DFT results

compound; system; functional; remark; result
the aqueous cleavage of the Si-O bond of SiF3-OSi(OH)3 (a cluster model of SiO2) by F⁻ with NH4⁺; 3 further explicit waters, etchant at 1 mol/L, its parts already together, associative path; ωB97M-V/SMD//B3LYP-D4; this method missed its lab check; "Gibbs energy of the fourth intermediate relative to the separated reactants (adduct, 25 °C) -11.9 kJ/mol; Gibbs energy of the fifth transition state relative to the separated reactants (Si-O breaks, 25 °C) -10.9 kJ/mol; Gibbs energy of the product complex relative to the separated reactants (25 °C) -32.9 kJ/mol"
the fifth transition state in the aqueous cleavage of the Si-N bond of SiF3-NHSiH3 (a cluster model of silicon nitride) by water (helped by ethylenediamine); "3 further explicit waters, etchant at 1 mol/L, associative path; at this point: Si-N breaks"; B3LYP-D4/C-PCM; -; "Si-N distance (bond to the leaving group) 2.355 Å; magnitude of the imaginary frequency 146 cm-1"
the aqueous cleavage of the Si-N bond of Si(NHSiH3)3-NH2 (a cluster model of silicon nitride) by HF with HCl; 3 further explicit waters, etchant at 1 mol/L, its parts already together, associative path; PBE0-D3(BJ)/SMD//B3LYP-D4; this method missed its lab check; "Gibbs energy of the reactant complex relative to the separated reactants (25 °C) -35.3 kJ/mol; Gibbs energy of the first transition state relative to the separated reactants (Si-F forms and H transfer, 25 °C) -4.9 kJ/mol; Gibbs energy of the first intermediate relative to the separated reactants (adduct, 25 °C) -53.2 kJ/mol; Gibbs energy of the second intermediate relative to the separated reactants (adduct, 25 °C) -71.8 kJ/mol; Gibbs energy of the third transition state relative to the separated reactants (Si-N breaks, 25 °C) -31.3 kJ/mol; Gibbs energy of the product complex relative to the separated reactants (25 °C) -107.9 kJ/mol"
non-crystalline In-Ga oxide of metal composition In:Ga = 1:1; "O atom (bonded to 1 In and 2 Ga; 2.51 Å from the defect) at an O vacancy (charge 0; the missing O was bonded to 2 In and 1 Ga; nearest metals In at 1.6 Å, In at 1.8 Å, Ga at 2.2 Å, Ga at 3.6 Å and Ga at 3.7 Å)"; LAK on r2SCAN geometries; "such values missed their lab check; a learned potential made the glass"; quadrupole coupling C_Q of ¹⁷O 4.59 MHz